Calculated properties

1. a-C:H network whose H atomic fraction is 36% (represented by C96H54), reaction C=C + NH3 → C(NH2)-CH of one molecule with one C=C bond, at one 1.35 Å bond picked as typical, with the attacked C bonded to 3 C, and the double bond's other C to 1 H and 2 C at angles of 120° and 124° to the bond, with the molecule beside it, before it reacts: r2SCAN+rVV10 (remark: the glass is a bond-switching model) distance from the attacked C to the double bond's other C 1.35 Å, distance between the attacked C and the N of the molecule 5.59 Å, r(N_mol···H_transferred) 1.02 Å, distance from the double bond's other C to the transferred H 4.05 Å